An O atom (neighbours Ga at 1.90 Å (which has 4 O), Ga at 1.96 Å (3 O), Ga at 1.99 Å (4 O); 2.03 Å from the defect) at an O vacancy (charge 0; the missing O was bonded to 2 Ga and 1 Zn; nearest metals Ga at 1.7 Å, Ga at 1.8 Å, Zn at 1.9 Å, Zn at 2.9 Å and Zn at 3.6 Å) in low-density amorphous InGaZnO4 (5.24 g/cm³) was studied in LAK on r2SCAN geometries (remark: such values missed their lab check; a learned potential made the glass; the sign means little, as η is near 1), where its electric quadrupole coupling constant C_Q of the O-17 nucleus equals -5.72 MHz and its EFG asymmetry parameter η equals 0.87.